First-principles data

crystal; symmetry; case; theory; result; experimental value
Ni2Cu5Sn4Sb4; P-3m1; -; r²SCAN; "ρ 8.09 g/cc; E_compound − E_competing phases 35 meV/atom; E_coh 3.51 eV atom⁻¹; density of states at the Fermi energy 0.39 per eV per atom"; -
FeGa5; I4/mcm; -; r²SCAN; "ρ 7.00 g/cc; E_compound − E_competing phases 57 meV/atom; E_coh 3.15 eV atom⁻¹; density of states at the Fermi energy 0.34 per eV per atom"; -
ZnMnSnO4; P4122; -; r²SCAN; "ρ 6.01 g/cc; E_compound − E_competing phases 28 meV/atom; E_coh 4.56 eV atom⁻¹"; -
AlCrO3; R32; -; r²SCAN; "ρ 4.65 g/cc; E_compound − E_competing phases 23 meV/atom; E_coh 5.97 eV atom⁻¹"; -
A15 Mo3Ge; -; -; r²SCAN; "ρ 9.96 g/cc; E_compound − E_competing phases -86 meV/atom; E_coh 5.34 eV atom⁻¹; density of states at the Fermi energy 0.46 per eV per atom"; density = 9.97 g/cm³ (β-W type, X-ray density)
ilmenite-type MnGeO3; -; -; r2SCAN+U+rVV10; ρ 5.61 g/cc; MnGeO3 (orthopyroxene, Pbca): density = 4.777 g/cm³ (calculated from lattice constants, X-ray diffraction)
Ca3SnSe4; P2/c; -; r²SCAN; "ρ 4.32 g/cc; E_compound − E_competing phases 37 meV/atom; E_coh 4.27 eV atom⁻¹"; -
Ti2Si; Fddd; -; r²SCAN; "ρ 4.41 g/cc; E_compound − E_competing phases 18 meV/atom; E_coh 5.38 eV atom⁻¹; density of states at the Fermi energy 0.49 per eV per atom"; -
ReTcTe4; P-1; -; vdW-DF-cx; "ρ 8.85 g/cc; E_compound − E_competing phases 14 meV/atom"; -
BeMoO4; P3121; -; r²SCAN; "ρ 3.28 g/cc; E_compound − E_competing phases 4 meV/atom; E_coh 5.83 eV atom⁻¹"; -
La3NTe3; Pnma; -; r2SCAN+rVV10; "ρ 6.17 g/cc; E_compound − E_competing phases 36 meV/atom; E_coh 5.45 eV atom⁻¹"; -
Y2(O2)3; P-1; -; r²SCAN; "ρ 5.04 g/cc; E_compound − E_competing phases 173 meV/atom; E_coh 5.42 eV atom⁻¹"; -
CuZr2N3; P63/mmc; -; r²SCAN; "ρ 6.03 g/cc; E_compound − E_competing phases 34 meV/atom; E_coh 6.31 eV atom⁻¹"; -
Ca2Zr3O8; P-1; -; r²SCAN; "ρ 4.41 g/cc; E_coh 6.94 eV atom⁻¹"; -
OsZnSi; Fdd2; -; r²SCAN; "ρ 12.01 g/cc; E_compound − E_competing phases 106 meV/atom; E_coh 4.93 eV atom⁻¹"; -
Sc2N; I4/m; -; r²SCAN; "ρ 3.33 g/cc; E_compound − E_competing phases 231 meV/atom; E_coh 5.52 eV atom⁻¹; density of states at the Fermi energy 0.26 per eV per atom"; -
MgZn5O6; P31m; -; r²SCAN; "ρ 5.24 g/cc; E_compound − E_competing phases 16 meV/atom; E_coh 4.02 eV atom⁻¹"; -
WRh; P4/mmm; -; r²SCAN; "ρ 16.28 g/cc; E_compound − E_competing phases 40 meV/atom; E_coh 6.86 eV atom⁻¹; density of states at the Fermi energy 0.44 per eV per atom"; -
Y2S3; R-3c; -; r²SCAN; "ρ 3.58 g/cc; E_compound − E_competing phases 20 meV/atom; E_coh 5.81 eV atom⁻¹"; "Y2S3 (P21/m): cohesive energy = 5.91 eV per atom (heats of formation); Y2S3 (monoclinic, P21/m): density = 3.91 g/cm³"
TiMoC2; I41/amd; -; r²SCAN; "ρ 6.86 g/cc; E_compound − E_competing phases 125 meV/atom; E_coh 6.89 eV atom⁻¹; density of states at the Fermi energy 0.46 per eV per atom"; -
Ag8Te; P4/nmm; -; r2SCAN+rVV10; "ρ 9.54 g/cc; E_compound − E_competing phases 46 meV/atom; E_coh 3.08 eV atom⁻¹; density of states at the Fermi energy 0.34 per eV per atom"; -
Al14O20(O2); C2/m; no spin; r²SCAN; "ρ 3.31 g/cc; E_coh 6.27 eV atom⁻¹"; -
MgSi2O5; Pbcn; -; r²SCAN; "ρ 3.02 g/cc; E_coh 6.09 eV atom⁻¹"; -
ordered CsFeSn0.125Si1.875O6; P1; -; r2SCAN+U; "ρ 3.51 g/cc; E_compound − E_competing phases 20 meV/atom"; -
ordered CdSe0.5S0.5; P213; -; r2SCAN+rVV10; "ρ 5.77 g/cc; E_compound − E_competing phases 74 meV/atom; E_coh 2.79 eV atom⁻¹"; -
LiNb6Sb4Te10; I-43m; -; r²SCAN; "ρ 7.87 g/cc; E_compound − E_competing phases 93 meV/atom; E_coh 3.91 eV atom⁻¹; density of states at the Fermi energy 0.31 per eV per atom"; -
Mg2CuSi; P63/mmc; -; optB88-vdW; "ρ 3.19 g/cc; E_compound − E_competing phases 182 meV/atom; density of states at the Fermi energy 0.31 per eV per atom"; -
Ta2MoC3; Immm; -; r²SCAN; "ρ 12.56 g/cc; E_compound − E_competing phases 100 meV/atom; E_coh 7.81 eV atom⁻¹; density of states at the Fermi energy 0.37 per eV per atom"; -
Na5Mo7Si4N18; P3m1; -; r²SCAN; "ρ 5.24 g/cc; E_compound − E_competing phases 27 meV/atom; E_coh 5.15 eV atom⁻¹; density of states at the Fermi energy 0.26 per eV per atom"; -
α-HfNI; -; -; optB86b-vdW; "ρ 7.42 g/cc; E_compound − E_competing phases -104 meV/atom"; -
Ac6WO12; R-3; -; r2SCAN+rVV10; "ρ 8.70 g/cc; E_compound − E_competing phases 15 meV/atom; E_coh 6.91 eV atom⁻¹"; -
PrNiO3; Pnma; -; r2SCAN+U; "ρ 7.30 g/cc; E_compound − E_competing phases -47 meV/atom; density of states at the Fermi energy 0.04 per eV per atom"; -